First-principles data

Calculations on nitrogen on the boron site (N_B) in cubic BN (charge -1, spin 1/2, about Cs symmetry, nucleus: B with 4 N at 1.51 to 1.59 Å, 1.51 Å from the atom with the most spin) with r²SCAN on HSE06 geometries yield an e²qQ/h for ¹¹B of -0.86 MHz and a spin density integrated over the atom's Voronoi cell of -0.005 electrons.